First-principles data

Formula, Space group, Method, L* value, CIELAB red-green coordinate a*, CIELAB yellow-blue coordinate b*, C*
Ca3MgZn3, C2/m, r2SCAN, 90, -1, 5, 5
ZnRhHfSc, "P4mm, No. 99", r2SCAN, 77, 1, 5, 5
Pd20La3Si6, "Fm-3m, No. 225", r2SCAN, 75, 1, 6, 6
SrMgPd2In4, Amm2, r2SCAN, 82, 0.00, 3, 3
Ag4Au2Sn, C2/m, r2SCAN, 87, -1, 5, 5
Ni2Ti2Sb, "P4/mbm, No. 127", r2SCAN, 82, -1, 4, 4
Ag4CuPd4, "I4/mmm, No. 139", r2SCAN, 80, 0.00, 6, 6
GaAgSc, "C2/m, No. 12", r2SCAN, 74, 1, 5, 5
GaNb2Sb3, "P-4m2, No. 115", r2SCAN, 75, 0.00, -2, 2
Hf2InB2, Cmmm, r2SCAN, 76, -2, -2, 3
InPd2Mg4, "P63/mmc, No. 194", r2SCAN, 89, -1, 3, 4
CeAl2Ge2, P-3m1, r2SCAN, 73, 0.00, -2, 2
Cm2SiI2, "P-3m1, No. 164", r2SCAN+rVV10, 56, -6, 4, 7
AgSnSeS, P4mm, r2SCAN+rVV10, 52, 10, -17, 20
Mn2RuAl, F-43m, r2SCAN, 78, -1, -1, 2
PdSr2As2, "C2/m, No. 12", r2SCAN+rVV10, 67, -1, -2, 2
Co3Y2Si, "R-3m, No. 166", r2SCAN, 77, 3, 2, 3
LaCo2Zn5, Immm, r2SCAN, 85, -3, 6, 7
AgPtSr2, "P21/m, No. 11", r2SCAN, 74, 4, 9, 10
InCuMg, "P-62m, No. 189", r2SCAN, 88, -1, -4, 4
VSn2, Fddd, r2SCAN, 79, 0.00, -1, 1
Cu44Sr7As23, "Fm-3m, No. 225", r2SCAN, 71, 0.00, -4, 4
Rh5CaP2, "Immm, No. 71", r2SCAN, 79, 3, 1, 3
Pd6La2P3, "P-62m, No. 189", r2SCAN, 77, -3, 3, 4
Zr3MgN4, "I4/mmm, No. 139", r2SCAN, 78, 7, 56, 56
Hg2Cs, "Imma, No. 74", r2SCAN, 53, 2, -18, 18
PtSrTe, "P63/mmc, No. 194", r2SCAN+rVV10, 71, 1, 6, 6
GaIr4Ca2P3, "P-4m2, No. 115", r2SCAN, 77, -1, 6, 6
AlAu2Cu3, "Cmmm, No. 65", r2SCAN, 86, 9, 15, 17
LaCu2Ga2, I4/mmm, r2SCAN, 74, 11, 3, 11
CrTeSe, "P3m1, No. 156", r2SCAN+rVV10, 67, -6, -8, 10
Ca3Au2Ge3, Cmcm, r2SCAN, 74, -3, -3, 4